Calculated properties

With r²SCAN, we obtain for La5Si3O13(10-10) in P63/m, #176 (terminated by half a plane of O over La, from the bulk band edges) an electron affinity of 1.98 eV.
Calculations on MgIn2O4(100) in P4122, #91 (terminated by half a plane of O over half a plane of In, half a plane of O and MgIn3O4) with r²SCAN yield a filled surface states above valence top of 0.96 eV and a tensile surface stress averaged over directions of -0.5 N/m.
With r²SCAN, we obtain for Mn3Pt(111) in P-4m2, #115 (terminated by Mn3Pt over Mn3Pt) a work function of 4.48 eV.
Calculations on RbO3(010) in P21/c, #14 (terminated by O over O and Rb2O2) with r²SCAN yield an outer atoms move out from slab middle (O) of -0.04 Å.
With r²SCAN, we obtain for the (11-20) surface of Gd6IrO12 in R-3 (ending in Gd over O) a moment within spheres of topmost atoms (Gd) of 6.74 μB and a moment within spheres of topmost atoms (Ir) of 1.10 μB.
Calculations on V on Mg's site in MgZnSeS in P3m1 (in the growth that favours it most) with r²SCAN with HSE06 band edges yield a formation energy with Fermi level at valence band top (charge +3) of -0.81 eV, a formation energy with Fermi level at valence band top (charge +2) of -0.99 eV, a formation energy with Fermi level at valence band top (charge +1) of -0.77 eV, a formation energy with Fermi level at valence band top (charge 0) of 1.14 eV and a formation energy with Fermi level at valence band top (charge -1) of 4.58 eV.
Calculations on La10S19(101) in P42/n, #86 (terminated by half a plane of S over LaS, from the bulk band edges) with r²SCAN yield an electron affinity of 3.95 eV.
Calculations on Sc4Se3S(010) in Cmmm, #65 (terminated by Sc over 2 Se) with r²SCAN yield a work function of 2.97 eV.
With r²SCAN+U on a learned potential's paths, we obtain for Al migration by the interstitial mechanism in AlWO4 in C2/m (charge: 3, path: the easiest) a migration barrier of 0.54 eV.
With r²SCAN, we obtain for the (111) surface of Ir3Si7 in Im-3m (ending in half a plane of Si over Ir3Si3) a tensile surface stress averaged over directions of 1.2 N/m.
With r²SCAN+rVV10, we obtain for ZnTe in F-43m an energy above hull of 0.0 meV/atom, a cohesive energy of 2.63 eV/atom, a density of 5.70 g/cm³ and a formation energy with spin-orbit coupling of -0.525 eV/atom. When it is measured, the cohesive energy is 109 kcal/mol, or 2.36 eV per atom, the density is 5.65 g/cm³ and the formation enthalpy is -119.3 kJ/mol (298 K).
With RPA+ on r²SCAN's orbitals, we obtain for interstitial Ti (Ti_i) diffusion in wurtzite GaN (2+ charge state, unpaired electrons: 2) (remark: If the spin changes on the way, to 0 unpaired electrons, the barrier in r2SCAN could be as low as 1.26 eV; If the spin changes on the way, to 0 unpaired electrons, the barrier in HSE06 could be as low as 1.52 eV; this method missed its lab check) a migration barrier (within the (0 0 1) plane) of 2.13 eV.
Calculations on Mg migration by the interstitial mechanism in SiC (3C, charge +2) with RPA+ on HSE06's orbitals (remark: this method missed its lab check) yield a migration barrier (in all three dimensions) of 2.64 eV.
Calculations on a pair made of an Y atom occupying a Zr lattice site and an O-site vacancy in m-ZrO2 with PBE0 yield a binding energy (positive if they attract) (Y_Zr(-1) + v_O(+2) → Y_Zr–v_O(+1)) of 0.64 eV, a binding energy (positive if they attract) (Y_Zr(-1) + v_O(+1) → Y_Zr–v_O(0)) of 0.42 eV and a binding energy (positive if they attract) (Y_Zr(-1) + v_O(0) → Y_Zr–v_O(-1)) of -0.03 eV.
With r²SCAN+rVV10 with HSE06 band edges, we obtain for a Pb atom occupying a Bi lattice site in Bi3InSn2Se8 in C2/m, #12 (Wyckoff site 4i, x = 0.35, y = 0, z = 0.14) a transition level above valence band (0/-1) of 0.00 eV and a transition level below conduction band (0/-1) of 0.65 eV.
With r²SCAN with HSE06 band edges, we obtain for P on S's site in AgCuS in Pnma (in the growth that favours it most) a formation energy with Fermi level in mid gap of 1.16 eV.